- Pt$_{2}$Si$_{3}$ (space group P$\bar{3}$m1), on the lattice of Pt2Al3: BLYP calculated energy band gap 0.00 eV
- MgPb$_{5}$SeTe$_{5}$ (space group P3m1): DFT (PBEsol) calculated energy band gap 0.46 eV